DFT results

InSnSb in P63mc (-2.4% uniaxial strain along [0001]) was studied in hybrid DFT (HSE06) (remark: doubtful), where its average DOS within approximately ±0.2 eV of the Fermi level equals 0.349 states/eV per atom.

Ti4Cu in I4/mmm was studied in r2SCAN+SOC, where its average DOS within approximately ±0.2 eV of the Fermi level equals 1.095 states/eV per atom.

tetragonal TiVCo₂Bi₂ in P4̄m2 was studied in DFT (LDA), where its average DOS within approximately ±0.2 eV of the Fermi level equals 0.817 states/eV per atom, its near-EF spin polarization equals 90.78 % and its max. atomic spin moment ms equals 1.105 μ_B.

Within r2SCAN+rVV10, rhombohedral Au₂Ag₃ in R3̄m is found to have an average DOS within approximately ±0.2 eV of the Fermi level of 0.258 states/eV per atom.